First-principles data

* breakdown of (CH3)2NNH2* into N(CH3)2* and NH2* on an Ir(111) surface carrying a preadsorbed Cl layer of 7.8 atoms per nm², 1.03 nm² cell: optB88-vdW//rev-vdW-DF2 (remark: the same calculation in rev-vdW-DF2 missed its lab check on clean surfaces' barriers; the barrier may be too high, as the path starts above the reactants' lowest state; the saddle has no imaginary mode on a rigid slab; the layer rearranges into a higher form than its reference, and a lower one may exist; the search may have missed a lower arrangement of the layer; any barrier to entering the layer is left out) E_TS relative to the gas-phase reactant 0.08 eV
* reconstructed clean m-HfO2(001) surface, one impact of a neutral 25 eV Ar atom, incident along the normal, on a line that passes 1.65 Å from O 0.1 Å below the top and 1.17 Å from O 1.7 Å below the top, slab at 0 K, at the moment of the greatest force on the projectile: PBEsol on r²SCAN geometries (remark: not checked against measurements; one trajectory, not a mean) potential energy relative to the slab at rest and the projectile at infinity 7.15 eV
* individual aluminum atom adsorbed on Mo(110) bearing a (2×1) adlayer of oxygen in threefold-coordinated hollows at half-monolayer coverage, including any reaction with the surface: DFT (PBEsol) (remark: the same calculation in r2SCAN+rVV10 missed its lab check; it reacts with the surface, and a lower structure may well be missing) adatom adsorption energy vs. free atom, sign chosen so that positive means bound 3.47 eV
* monoclinic ZrO2 (P21/c), Ni on Zr's site, net spin 2 μB at charge +2 and 1 μB at charge +1, in a metastable form at charge +1: DD-r²SCAN (remark: the same atoms are lower as another defect; such values missed their lab check) vertical emission energy for radiative capture of an electron by the defect in charge state +2 4.03 eV
* an extra K atom in amorphous NbN, relaxed from the largest voids, mean over sites: PBEsol on r²SCAN geometries (remark: the same calculation in r2SCAN missed its lab check; a learned potential made the glass; some hops end in hardly any well; the glass settled further at some sites; single hops understate the barrier to diffusion) min E_m (single hop) 3.62 eV, E_sol at the TS of the minimum-barrier hop (vs. bulk K) 5.67 eV
* the aqueous equilibrium [Zr(OH)4(H2O)2] + C9H7NO ⇌ [Zr(C9H6NO)(OH)3(H2O)] + 2 H2O, ligand, in any protonation state: 8-hydroxyquinolinate: r²SCAN-D4/SMD//B3LYP-D4 with 12 explicit outer waters (remark: not checked against measurements, and ωB97M-V/SMD's mean absolute error on binding constants is 2.5 log units) log10(K_eq) at T = 25 °C 9.0
* gaseous Si(OtBu)2, name: bis(tert-butoxo)silicon: G0W0@ωB97X-D3(BJ)//ωB97X-D3(BJ) electron binding energy of occupied level 1, numbered downward from the highest with degenerate levels taken together 8.7 eV, electron binding energy of occupied level 2, numbered downward from the highest with degenerate levels taken together 10.4 eV, electron binding energy of occupied level 3, numbered downward from the highest with degenerate levels taken together 10.8 eV, electron binding energy of occupied level 4, numbered downward from the highest with degenerate levels taken together 11.2 eV, electron binding energy of occupied level 5, numbered downward from the highest with degenerate levels taken together 11.6 eV, electron binding energy of occupied level 6, numbered downward from the highest with degenerate levels taken together 12.7 eV
* gaseous Rh(acac)(chd), name: (acetylacetonato)(1,3-cyclohexadiene)rhodium: binary-encounter-Bethe (BEB) theory on Hartree-Fock orbitals with an ωB97M-V threshold (remark: not checked against measurements) σ_ion (total, electron impact, 8 eV) 0.127 Å²